Crystal  Space group  Theory  Mean bond length between the Ti site and its 8 nearest neighbours [angstrom]
Ce3TiO8  C2/m, monoclinic  PBEsol  2.160
TaTiRe2  P2/m  PBE  2.733